TaNiGa (Cmcm), -3% biaxial strain in the (010) plane, other dimensions held; MACE-MPA-0 (machine-learned potential); E(ε) − E(0) 33.63 meV per atom; mean in-plane stress σ<sub>∥</sub> (positive = tensile) -13.44 GPa
MoPd intermetallic (Pm-3m); optB88-vdW (remark: doubtful: it includes the strain energy of another functional's geometry); relative energy vs. the Pmma polymorph 476.8 meV per atom
CdNb2O6 (C2/m), -3.6% biaxial strain in the (001) plane; r²SCAN; cell volume per atom 13.0 Å3/atom
Cs<sub>2</sub>GeCl<sub>5</sub>Br (I4mm), uniaxially strained by -1.5% along [001]; GGA-PBEsol (remark: doubtful); hole effective mass (harmonic mean over directions) 1.310 m_e
Ir<sub>2</sub>Si (iridium silicide) (Fm-3m); TPSS; average DOS within approximately ±0.2 eV of the Fermi level 0.827 states/eV per atom; mean carrier speed at the Fermi energy 6.476 10⁵ m/s
Co2Rh2NiAg (Amm2), on the lattice of Co2Cu2NiAg; BEEF-vdW; average DOS within approximately ±0.2 eV of the Fermi level 1.098 states/eV per atom; spin polarisation in the vicinity of the Fermi level -44.61 %; largest local magnetic moment (spin contribution) 1.790 μ_B
TaW<sub>7</sub> intermetallic (C2/m); GGA-PBEsol; average DOS within approximately ±0.2 eV of the Fermi level 0.390 states/eV per atom; G<sub>H</sub> 146.9 GPa; Young's modulus (Voigt–Reuss–Hill average) 380.4 GPa; relative energy vs. the Immm polymorph -0.47 meV per atom; Poisson's ratio (Hill) 0.294; longitudinal sound speed in the polycrystalline material 5.129 km s⁻¹
CsNaZn<sub>2</sub>P<sub>2</sub> (cesium sodium zinc phosphide) (P4mm); r²SCAN; formation enthalpy -0.49 eV atom⁻¹